Calculated properties

tetragonal Fe₄GaTi₃ (P4/mmm), +3% biaxial strain in the (001) plane by PET-OMat-S (machine-learned potential) => volume 13.2 Å³/atom
HfSn3S4Se4 (Pm) by rev-vdW-DF2 => volume 24.7 Å³/atom